Compound & Case & Functional & Remark & Combined contribution of all hafnium atoms to the net spin magnetisation [electrons] & Combined contribution of all oxygen atoms to the net spin magnetisation [electrons] \\
\hline
ferroelectric orthorhombic hafnium oxide & O self-interstitial, -1 charge state, S = 1/2, symmetry close to C1 & PBEsol on HSE06 geometries & this charge is never the stable one; the electron may be partly the host's own & 0.01 & 0.99 \\